A Zn atom (with a share of the trapped electrons; neighbours O at 2.03, 2.10 and 2.16 Å; nearest metal Ga at 2.45 Å; 1.16 Å from the defect) at an O vacancy (charge 0; the missing O was bonded to 1 Ga and 3 Zn; nearest metals Zn at 1.2 Å, Ga at 1.4 Å, Zn at 3.0 Å, Zn at 3.2 Å and Ga at 3.2 Å) in amorphous In-Ga-Zn-O (In:Ga:Zn = 1:3:2) was studied in r²SCAN (remark: not checked against measurements; a learned potential made the glass; includes a lasting rearrangement of the glass; with the core hole its sign may differ), where its ΔE$_{B}$(Zn 1s, initial state) with respect to the pristine-film Zn average equals 0.93 eV and its Zn 1s binding energy shift in the initial-state approximation, relative to the same atom without the defect equals 0.27 eV. Within HSE06 (relaxed in HSE06) + transition-state theory with r2SCAN prefactors, hydrogen interstitial (H_i) in amorphous Ga-Zn oxide with Ga:Zn = 1:1 (number of atoms: 162, sample index: 4) (remark: a learned potential made the glass; the activation energy is too high, to judge by measurements; the highest saddle's energy is only estimated) is found to have a log10 diffusion coefficient (cm²/s) of the defect with charge +1 at T = 100 °C of -16.3, a log10 diffusion coefficient (cm²/s) of the defect with charge +1 at T = 200 °C of -13.1, a log10 diffusion coefficient (cm²/s) of the defect with charge +1 at T = 300 °C of -11.1 and a log10 diffusion coefficient (cm²/s) of the defect with charge +1 at T = 400 °C of -9.7. Within RPBE ΔSCF on r2SCAN+rVV10 geometries, a surface Si atom (bonded to 3 Co and 3 Si, and to O of the adsorbate; 0.1 Å below the adsorbate-free surface's top heavy atom) beside intact adsorbed Co2(CO)8 on CoSi$_{2}$(111) without adsorbates, its outer trilayer consisting of one Co plane between two Si planes (adsorption density 0.91 nm⁻²) (remark: its lab check passed, but had no case like this; at best metastable, as a reacted form is lower) is found to have a Si 2p3/2 core-level binding energy relative to E$_{F}$ (calibrated against one experimental peak) of 99.78 eV and a Si 2p3/2 relative binding energy (substrate line set to zero) of 0.29 eV. 4H-SiC (P63mc) doped with vanadium to 3.0×10²¹ cm⁻³ (6.25% of the silicon sites) (periodic array of neutral dopants, site beside 4 C (quasi-cubic), at the undoped r2SCAN lattice, no spin-orbit coupling) was studied in TASK on r2SCAN geometries (remark: not checked against measurements), where its computed centroid of the second-lowest majority-spin impurity band in the band gap, measured from the valence band maximum equals 1.86 eV, its computed lower edge of the second-lowest majority-spin in-gap impurity band relative to the valence band maximum equals 1.53 eV, its computed top of the second-lowest majority-spin impurity band in the gap above the valence band edge equals 2.03 eV, its filling of the second-lowest majority-spin impurity band in the gap equals 10 %, its second-lowest majority-spin in-gap impurity-band weight on V equals 83 % and its projection of the second-lowest majority-spin in-gap impurity band onto the atoms adjacent to V equals 6 %. H interstitial in amorphous SnO$_{2}$ (+1 charge state, OH with O bonded to Sn×2 (2.01/2.09 Å), d(H···O) = 1.82 Å to the next O) was studied in r²SCAN (remark: a learned potential made the glass; this method's wavenumbers just missed their lab check), where its harmonic O–H stretch wavenumber equals 3218 cm^-1, its O-H bond length equals 0.992 angstrom and its Bader charge of H equals 0.63 e. the reaction AlH3(N(CH3)3)* → AlH3* + N(CH3)3* on Al/Ir-terminated IrAl(110) precovered with 15.6 Ir per nm² (in-plane cell area 1.02 nm²) was studied in rev-vdW-DF2 (remark: this method missed its lab check on clean surfaces' barriers; no saddle, and the path may rise further), where its energy of the highest point on the proposed path relative to the gas-phase reactant equals -2.18 eV. Within rev-vdW-DF2, the reaction Ru(CO)4* → Ru(CO)3* + CO* on Ru(0001) precovered with 5.9 O per nm² (1.02 nm² cell) (remark: this method missed its lab check on clean surfaces' barriers; the layer rearranges into a higher form than its reference, and a lower one may exist; the clean surface's value is doubtful) is found to have a TS energy shift, covered minus clean surface, gas-referenced of 1.05 eV. An O atom (neighbours In at 2.14 Å (which has 6 O), In at 2.20 Å (6 O), In at 2.20 Å (5 O), In at 2.24 Å (6 O)) in amorphous In-Ga-Zn-O (In:Ga:Zn = 3:1:1) (defect-free, melt-quenched sample 6) was studied in r²SCAN (remark: not checked against measurements; a learned potential made the glass), where its ΔE$_{B}$(O 1s, initial state) with respect to the pristine-film O average equals 0.42 eV. polar orthorhombic (Pca21) ZrO2 with Er on 6.25% of the cation sites and compensating vacancies on 1.56% of the O sites (clamped to the polar phase's (111) plane at -2% biaxial strain, in its own lowest orientation, one quasi-random Zr30Er2O63 cell) was studied in HSE06 on r2SCAN+rVV10 geometries (remark: not checked against measurements; 4f levels left out), where its top of the occupied states relative to that of the polar orthorhombic Pca2_1 film, anion-aligned equals 0.00 eV and its conduction-band-minimum shift from the polar Pca21 film's value, anion-aligned equals 0.00 eV. Within HSE, Ce incorporated on the Hf sublattice (Ce$_\text{Hf}$) in zircon-type hafnium(IV) silicate (remark: not checked against measurements) is found to have an emission bandwidth at 300 K for hole capture by a center of charge -1 of 0.72 eV. Ag at a substitutional site (Ag$_\text{Ge}$) in Ge (germanium) (at the measured lattice, charge -2, spin 1/2, about Cs symmetry, nucleus: Ge with 3 Ge at 2.43 to 2.45 Å and 1 Ag at 2.48 Å, with the most spin) was studied in r2SCAN on HSE06 geometries (remark: probably depends on the cell's size; sensitive to the k-mesh; the isotropic part lacks core polarization), where its ⁷³Ge Fermi contact hyperfine interaction equals -77.7 MHz and its anisotropic ⁷³Ge hyperfine coupling constant b (A∥ = a + 2b) equals -11.4 MHz. gaseous AlMe2(iPr) (name: isopropyldimethylaluminium) was studied in G0W0@ωB97X-D3(BJ)//ωB97X-D3(BJ) (remark: not checked against measurements), where its binding energy of occupied level 2, counted from the highest, with levels of like energy grouped equals 10.1 eV, its binding energy of occupied level 3, counted from the highest, with levels of like energy grouped equals 11.9 eV, its binding energy of occupied level 4, counted from the highest, with levels of like energy grouped equals 12.0 eV, its binding energy of occupied level 5, counted from the highest, with levels of like energy grouped equals 12.6 eV, its binding energy of occupied level 6, counted from the highest, with levels of like energy grouped equals 13.5 eV and its binding energy of occupied level 7, counted from the highest, with levels of like energy grouped equals 13.8 eV.